First-principles data

* orthorhombic SrAuIn₄ (Cmcm): r2SCAN mass per unit volume 8.03 g/cm3, decomposition energy (negative if stable) 12 meV/atom, E_coh per atom 2.94 eV atom⁻¹, density of states at the Fermi energy 0.27 per eV per atom
* tetragonal Li₃Pt₄Ge (I4/mmm): r2SCAN mass per unit volume 14.03 g/cm3, decomposition energy (negative if stable) 15 meV/atom, E_coh per atom 4.56 eV atom⁻¹, density of states at the Fermi energy 0.13 per eV per atom
* sulvanite-type Cu3TaSe4 (P-43m): r2SCAN mass per unit volume 6.27 g/cm3, decomposition energy (negative if stable) -90 meV/atom, E_coh per atom 4.32 eV atom⁻¹
* cubic La₆Mg₂₃Bi (Fm-3m): r2SCAN mass per unit volume 3.33 g/cm3, decomposition energy (negative if stable) -4 meV/atom, E_coh per atom 2.38 eV atom⁻¹, density of states at the Fermi energy 0.61 per eV per atom
* tetragonal AgMg₂AlSe₄ (I-42m): r²SCAN+rVV10 mass per unit volume 4.12 g/cm3, decomposition energy (negative if stable) 10 meV/atom, E_coh per atom 3.75 eV atom⁻¹
* tetragonal LaAg₈Sn₄ (I4/mcm): r2SCAN mass per unit volume 8.72 g/cm3, decomposition energy (negative if stable) 52 meV/atom, E_coh per atom 3.20 eV atom⁻¹, density of states at the Fermi energy 0.29 per eV per atom
* tetragonal MnGeN₂ (I-42d): r2SCAN mass per unit volume 5.49 g/cm3, decomposition energy (negative if stable) -43 meV/atom, E_coh per atom 4.56 eV atom⁻¹ [experiment: MnGeN2 (MgGeN2 type, orthorhombic, Pna21): density = 5.15 g/cm³ (hydrostatic displacement in CCl4)]
* wolframite-type ScTaO₄: r2SCAN mass per unit volume 6.89 g/cm3, decomposition energy (negative if stable) -71 meV/atom, E_coh per atom 7.37 eV atom⁻¹